Calculated properties

rhombohedral aluminum sulfide (space group R-3c, no. 167) by DFT-r2SCAN → Hill-averaged shear modulus G$_H$ 60.36 GPa, Hill Young's modulus E$_H$ 152.3 GPa, elastic constant C$_{11}$ 194.6 GPa, elastic constant C$_{12}$ 71.80 GPa, elastic constant C$_{13}$ 56.72 GPa, elastic constant C$_{33}$ 199.5 GPa